When PTeO4F (space group P4/n) is calculated with DFT-HSE06, the calculated direct band gap is 5.84 eV. We ran r2SCANh on AlSbTe (space group R3) and found that its calculated direct band gap is 2.67 eV and its density ρ is 4.25 g/cc. Experimentally, SrTa2O6 (orthorhombic, Pnma) has a band gap of 4.4 eV. When SrTa2O6 (space group Pbcn) is calculated with DFT-HSE06, the calculated direct band gap is 6.08 eV, the calculated band gap in the presence of spin-orbit coupling is 6.03 eV, the density ρ is 7.45 g/cc and the E_compound − E_competing phases is 39 meV per atom. When CrK2S2 (space group Immm) is calculated with DFT-HSE06, the calculated direct band gap is 2.79 eV. When CsFeSe2 (space group Ima2) is calculated with DFT-r2SCAN, the calculated direct band gap is 1.27 eV. We ran DFT-r2SCAN on Hg3Ni2Te2F6 (space group P-3m1) and found that its calculated direct band gap is 2.26 eV. When BCd2KS4 (space group I-42m) is calculated with DFT-HSE06, the calculated direct band gap is 2.31 eV. When double perovskite CaO6Sr2U is calculated with DFT-HSE06, the calculated direct band gap is 4.17 eV. When BaK2O2 (space group P-3m1) is calculated with DFT-HSE06, the calculated direct band gap is 4.17 eV. We ran DFT-PBE on Cs2BaI4 (space group Fd-3m) and found that its calculated direct band gap is 3.91 eV. We ran PBE0 on Cl3H4LuSi (space group R-3) and found that its calculated direct band gap is 7.37 eV and its density ρ is 2.29 g/cc. We ran DFT-r2SCAN on Mg2Ni3O6Zn (space group P2/m) and found that its calculated direct band gap is 2.51 eV.